Calculated properties

Calculations on the reaction Ta(CH3O)5(g) + 2 SiH2I2(g) → TaSi2(s) + 5 CO(g) + 15/2 H2(g) + 4 HI(g) with ωB97M-V with measured sublimation enthalpies and rev-vdW-DF2's formation energy of the solid (remark: this method missed its lab check) yield an enthalpy of reaction at 298 K of 9.57 eV. With ωB97M-V with measured sublimation enthalpies, we obtain for the reaction Mo(N(CH3)2)4(g) + 2 NH3(g) → Mo(s) + 2 CH3NCH2(g) + 4 CH3NH2(g) (remark: this method missed its lab check) an enthalpy of reaction at 298 K of 0.11 eV. Calculations on the reaction 2 RuCl4(g) + 3 SiHCl3(g) + 7 H2(g) → Ru2Si3(s) + 17 HCl(g) with ωB97M-V with measured sublimation enthalpies and rev-vdW-DF2's formation energy of the solid (remark: this method missed its lab check) yield an enthalpy of reaction at 298 K of -2.14 eV. Calculations on the reaction Ni(acac)2(g) + SiH3CH3(g) → NiSi(s) + 1/2 CH2CCHCCH(g) + 3/2 CH3CCH(g) + 4 CO(g) + 6 H2(g) (acac: acetylacetonate) with ωB97M(2) with measured sublimation enthalpies and rev-vdW-DF2's formation energy of the solid (remark: the same calculation in ωB97M-V missed its lab check) yield an enthalpy of reaction at 298 K of 8.27 eV. Calculations on the reaction Ru(acac)3(g) + SiH4(g) → RuSi(s) + 3 CH3CHO(g) + 3 C2H4(g) + 3 CO(g) + 1/2 H2(g) (acac: acetylacetonate) with ωB97M-V with measured sublimation enthalpies and rev-vdW-DF2's formation energy of the solid (remark: this method missed its lab check) yield an enthalpy of reaction at 298 K of 2.60 eV. Calculations on the reaction MoH2Cp2(g) + Si2Cl6(g) + 3 H2(g) → MoSi2(s) + 2 CpH(g) + 6 HCl(g) with ωB97M-V with measured sublimation enthalpies and rev-vdW-DF2's formation energy of the solid (remark: this method missed its lab check) yield an enthalpy of reaction at 298 K of 2.58 eV. Calculations on the reaction Co(EtCp)2(g) + SiHCl3(g) → CoSi(s) + 2 cyclo[C(CHCH3)CHCHCHCH](g) + 3 HCl(g) with ωB97M(2) with measured sublimation enthalpies and rev-vdW-DF2's formation energy of the solid (remark: the same calculation in ωB97M-V missed its lab check) yield an enthalpy of reaction at 298 K of 4.35 eV. With CCSD(T) with measured sublimation enthalpies and rev-vdW-DF2's formation energy of the solid, we obtain for the reaction Ti(N(CH3)2)4(g) + Si2Cl6(g) + H2(g) → TiSi2(s) + 4 CH3NCH2(g) + 6 HCl(g) an enthalpy of reaction at 298 K of 8.32 eV.